First-principles data

Compound & Space group & System & Method & Result \\
\hline
tetragonal CaWO4 & - & - & HSE06 & calculated bandgap energy 5.8 eV \\
ScTiFe4 & F-43m, No. 216 & - & SevenNet-0 (machine-learned potential) & polycrystalline shear modulus in the Voigt-Reuss-Hill approximation 47.37 GPa; VRH Young's modulus 128.6 GPa; elastic stiffness coefficient c11 195.2 GPa; elastic stiffness coefficient c12 127.2 GPa; elastic stiffness coefficient c44 59.12 GPa; polycrystalline Poisson's ratio ν (Hill average) 0.357 \\
alpha-Ti & P6_3/mmc, No. 194 & - & SCAN+rVV10 & density of states within about 0.4 eV of the Fermi energy 1.145 states/eV per atom \\
RbBrF6 & R-3m, No. 166 & - & PBEsol & lowest zone-centre optic mode frequency (negative when imaginary) -33.66 cm^-1 \\
diamond cubic Si & Fd-3m, No. 227 & - & r²SCAN & ω_max(Γ) of the simulation cell 518.1 cm^-1 \\
Mo3WO12 & Cm & - & vdW-DF3-opt2 & calculated bandgap energy 1.2 eV \\
BaAu2SnTe4 & I222, No. 23 & - & r²SCAN & atomic volume 36 Å^3/atom \\
N2O & Pnma, No. 62 & under an applied pressure of 1 GPa & evGW0@PBEsol & calculated direct band gap 10.91 eV \\